Simulation summary

crystal, space group, system, theory, result
Hg₂MgN₂, P-3m1, -, GGA-PBE, ΔEf 0.6 eV/atom
TiSiC₂, P3m1, +1% biaxial strain in the (0001) plane, r²SCAN, lowest q = 0 optical phonon frequency ν_opt (minus sign if imaginary) 74.97 cm⁻¹; average high-frequency dielectric constant 11.21; static refractive index n(0) averaged over directions 3.349